Task: estimate the r²SCAN result for a pair made of S at the N position and a Ga-site vacancy in gallium mononitride (charge -1, C1 but nearly Cs symmetry, atom: the defect's S, with 3 Ga as neighbours).
Answer: on-site force constant (stiffest axis, with all other atoms held) 16.0 eV/Å², on-site force constant (middle axis, with all other atoms held) 14.4 eV/Å² and on-site force constant (softest axis, with all other atoms held) 9.26 eV/Å²